First-principles data

RPBE//rev-vdW-DF2 predicts that the reaction Ru(acac)2(CO)2* → Ru(acac)(CO)2* + acac* on Al-terminated RuAl(100) precovered with 1.9 acac per nm² (1.61 nm² cell, acac: acetylacetonate) (remark: the barrier may be far too high, as the path may not begin at the reactant's lowest pose; the clean surface was searched harder than the layer; it binds differently on the clean surface) has an energy of the transition state less that on the clean surface, both relative to the gas of 2.11 eV.